First-principles data

formula  system  method  remark  result
N<sub>2</sub>O on amorphous SiO<sub>2</sub> with 4.1 Si-CH<sub>3</sub> groups/nm²  molecularly adsorbed at 0.69 per nm²  ωB97M-V//r2SCAN+rVV10  not checked against measurements; one small patch, and a learned potential made the glass  adsorption energy (negative if bound) -0.33 eV
Si(100)-(2×1) with one OH and one H on each dimer (OH all on the same side of the row) and adsorbed CF<sub>2</sub>  molecularly adsorbed at 0.85 per nm²  RPA+rSE@PBEsol//r2SCAN+rVV10  not checked against measurements; at best metastable, as a reacted form is lower in r2SCAN+rVV10  adsorption energy (negative if bound) -0.38 eV
EtCOOH adsorbed on amorphous Si3N4 with 4.3 NH2 and 4.3 NH per nm²  molecularly adsorbed at 0.86 per nm²  ωB97M-V//r2SCAN+rVV10  not checked against measurements; one small patch, and a learned potential made the glass; the surface is metastable, as it has a lower form  adsorption energy (negative if bound) -1.00 eV
CH<sub>3</sub> adsorbed on Ru(0001) with an I precoverage of 5.9 nm⁻²  surface cell area 1.02 nm²  rev-vdW-DF2  this method missed its lab check on clean surfaces  adsorption energy E<sub>ads</sub> (negative = bound) -2.07 eV; change in adsorption energy relative to the clean surface (positive = weaker binding) 0.42 eV
Mo(C<sub>6</sub>H<sub>6</sub>)<sub>2</sub> on hydroxylated monoclinic HfO<sub>2</sub>(-111) with 2.3 terminal and 2.3 bridging OH per nm²  molecularly adsorbed at 0.76 per nm²  RPBE-D3//r2SCAN+rVV10  not checked against measurements  adsorption energy (negative if bound) -0.71 eV
CH<sub>2</sub>CCHC(CH<sub>2</sub>)OH adsorbed on Si-terminated PtSi(011) (axes b < a < c)  -  r2SCAN+rVV10//rev-vdW-DF2  the same calculation in rev-vdW-DF2 missed its lab check  adsorption energy E<sub>ads</sub> (negative = bound) -3.46 eV; energy of formation from CH<sub>4</sub>(g), H<sub>2</sub>O(g) and H<sub>2</sub>(g) 5.16 eV
Mo(110) with adsorbed Mo(C<sub>6</sub>H<sub>6</sub>)<sub>2</sub>  -  optB88-vdW//rev-vdW-DF2  the same calculation in rev-vdW-DF2 missed its lab check  adsorption energy E<sub>ads</sub> (negative = bound) -1.88 eV; formation energy (reference species: Mo(s), CH<sub>4</sub>(g), H<sub>2</sub>(g)) 12.27 eV
clean amorphous Al<sub>2</sub>O<sub>3</sub> with adsorbed NH<sub>3</sub>  molecularly adsorbed at 0.90 per nm²  ωB97M-V//r2SCAN+rVV10  not checked against measurements; one small patch, and a learned potential made the glass  adsorption energy (negative if bound) -1.55 eV